Simulation summary

Sr2PtZn (P21/m), (100) surface, 11.5 Å film
functional: DFT (r2SCAN)
average nearest-neighbor distance ⟨dNN⟩: 2.852 Å
slab thickness between the outermost nuclei: 9.561 Å
shortest interatomic distance: 2.586 Å

tetragonal AgAlAu2(110) surface (P4/mmm), 8.7-Å-thick slab
functional: DFT (r2SCAN)
average nearest-neighbor distance ⟨dNN⟩: 2.701 Å
slab thickness between the outermost nuclei: 6.648 Å
shortest interatomic distance: 2.621 Å

tetragonal ordered Ti2Ge0.5Si0.5(101) surface (P4/mcc), 5.8-Å-thick slab
functional: DFT (r2SCAN)
average nearest-neighbor distance ⟨dNN⟩: 2.568 Å
slab thickness between the outermost nuclei: 4.433 Å
shortest interatomic distance: 2.521 Å

HfRuPtSi2 (I-4m2), (100) surface, 5.9 Å film
functional: DFT (r2SCAN)
average nearest-neighbor distance ⟨dNN⟩: 2.442 Å
slab thickness between the outermost nuclei: 4.445 Å
shortest interatomic distance: 2.322 Å

monoclinic Ge2NbSi2Ti(100) surface (C2), 8.5-Å-thick slab
functional: DFT (r2SCAN)
average nearest-neighbor distance ⟨dNN⟩: 2.529 Å
slab thickness between the outermost nuclei: 6.788 Å
shortest interatomic distance: 2.371 Å

orthorhombic CuLuO3(100) surface (Pnma), 9.1-Å-thick slab
functional: hybrid DFT (HSE06)
average nearest-neighbor distance ⟨dNN⟩: 1.892 Å
slab thickness between the outermost nuclei: 7.896 Å
shortest interatomic distance: 1.798 Å

trigonal C2Ga2Mo3Ti(11-20) surface (P3m1), 4.5-Å-thick slab
functional: DFT (r2SCAN)
average nearest-neighbor distance ⟨dNN⟩: 2.190 Å
slab thickness between the outermost nuclei: 3.347 Å
shortest interatomic distance: 1.977 Å

tetragonal AlB2N2P(100) surface (I-4m2), 7.4-Å-thick slab
functional: DFT (r2SCAN)
average nearest-neighbor distance ⟨dNN⟩: 1.695 Å
slab thickness between the outermost nuclei: 6.463 Å
shortest interatomic distance: 1.494 Å

Sr3AgIn, (001) film, about 11 Å thick ({110} on the underlying tetragonal axes), with Tl for the outermost In
functional: DFT (PBEsol)
average nearest-neighbor distance ⟨dNN⟩: 3.249 Å
thickness excluding van der Waals radii: 8.604 Å
distance from a substituted site to the nearest host atom in the film: 3.318 Å

monoclinic AsMgPSn(010) surface (Cc), 8.5-Å-thick slab
functional: hybrid DFT (HSE06)
average nearest-neighbor distance ⟨dNN⟩: 2.505 Å
slab thickness between the outermost nuclei: 6.979 Å
shortest interatomic distance: 2.387 Å

orthorhombic Ge6NbTi2(001) surface (C222), 20.2-Å-thick slab
functional: DFT (r2SCAN)
average nearest-neighbor distance ⟨dNN⟩: 2.639 Å
slab thickness between the outermost nuclei: 18.30 Å
shortest interatomic distance: 2.588 Å

tetragonal MnPRb(101) surface (P4/nmm), 14.5-Å-thick slab
functional: DFT (r2SCAN)
average nearest-neighbor distance ⟨dNN⟩: 2.642 Å
slab thickness between the outermost nuclei: 13.47 Å
shortest interatomic distance: 2.197 Å

tetragonal Al4Ge2La2Rh(100) surface (I4/mmm), 8.5-Å-thick slab
functional: DFT (r2SCAN)
average nearest-neighbor distance ⟨dNN⟩: 2.685 Å
slab thickness between the outermost nuclei: 6.684 Å
shortest interatomic distance: 2.400 Å

monoclinic GaMgZn(001) surface (C2/m), 14.8-Å-thick slab
functional: DFT (r2SCAN)
average nearest-neighbor distance ⟨dNN⟩: 2.628 Å
slab thickness between the outermost nuclei: 12.97 Å
shortest interatomic distance: 2.486 Å

cubic CuGaIrV(110) surface (F-43m), 18.9-Å-thick slab
functional: DFT (PBEsol)
average nearest-neighbor distance ⟨dNN⟩: 2.523 Å
slab thickness between the outermost nuclei: 17.09 Å
shortest interatomic distance: 2.439 Å

tetragonal Cr8Rh(101) surface (I4/mmm), 8.1-Å-thick slab
functional: DFT (r2SCAN)
average nearest-neighbor distance ⟨dNN⟩: 2.298 Å
slab thickness between the outermost nuclei: 6.854 Å
shortest interatomic distance: 2.065 Å

Ir2MnTe6, film, in (010) orientation,, about 8 Å thick, orientation given in the ordered crystal's axes, with rhodium in place of the outermost iridium
functional: DFT (PBEsol)
average nearest-neighbor distance ⟨dNN⟩: 2.534 Å
thickness excluding van der Waals radii: 5.981 Å
distance from a substituted site to the nearest host atom in the film: 2.479 Å

tetragonal HoO4V(100) surface (I41/amd), 7.1-Å-thick slab
functional: DFT (PBEsol)
average nearest-neighbor distance ⟨dNN⟩: 1.789 Å
slab thickness between the outermost nuclei: 6.064 Å
shortest interatomic distance: 1.658 Å

omega-phase Ti(10-11) surface, 11.4-Å-thick slab
functional: DFT (r2SCAN)
average nearest-neighbor distance ⟨dNN⟩: 2.659 Å
slab thickness between the outermost nuclei: 9.967 Å
shortest interatomic distance: 2.629 Å

tetragonal Ga2Ge4Ir4Sr(001) surface (I-42m), 13.4-Å-thick slab
functional: DFT (r2SCAN)
average nearest-neighbor distance ⟨dNN⟩: 2.480 Å
slab thickness between the outermost nuclei: 12.61 Å
shortest interatomic distance: 2.358 Å

SrAgZn2In (Imm2), (010) surface, 8.7 Å film
functional: DFT (r2SCAN)
average nearest-neighbor distance ⟨dNN⟩: 2.743 Å
slab thickness between the outermost nuclei: 6.670 Å
shortest interatomic distance: 2.534 Å

tetragonal CuMg6Zn(100) surface (I4/mmm), 11.0-Å-thick slab
functional: DFT (r2SCAN)
average nearest-neighbor distance ⟨dNN⟩: 2.831 Å
slab thickness between the outermost nuclei: 9.264 Å
shortest interatomic distance: 2.606 Å

tetragonal Ag3Cu(110) surface (P4/mmm), 8.0-Å-thick slab
functional: DFT (r2SCAN)
average nearest-neighbor distance ⟨dNN⟩: 2.672 Å
slab thickness between the outermost nuclei: 6.155 Å
shortest interatomic distance: 2.558 Å

Cs2PdI2Cl4 (I4/mmm), (100) surface, 16.1 Å film
functional: hybrid DFT (HSE06)
average nearest-neighbor distance ⟨dNN⟩: 2.693 Å
slab thickness between the outermost nuclei: 15.30 Å
shortest interatomic distance: 2.299 Å